Calculated properties

With MACE-MPA-0 (machine-learned potential), we obtain for C1 N3 Nb4 (space group Cmmm, orthorhombic) a lowest optical phonon at the zone centre (negative if imaginary) of -59.86 cm⁻¹.

With DFT-PBE, we obtain for C2 Te1 Zn5 (space group P-62m, hexagonal) (biaxially strained by -1% in the (0001) plane) a lowest optical phonon at the zone centre (negative if imaginary) of 48.33 cm⁻¹.

Calculations on Li2CuSb (space group F-43m) (+2% biaxial strain in the (001) plane) with WC yield a lowest optical phonon at the zone centre (negative if imaginary) of 131.8 cm⁻¹.

With SevenNet-l3i5 (machine-learned potential), we obtain for ordered In0.5Al0.5Sb (space group Pmn21, orthorhombic) (biaxially strained by -0.75% in the (100) plane) a lowest optical phonon at the zone centre (negative if imaginary) of 30.13 cm⁻¹.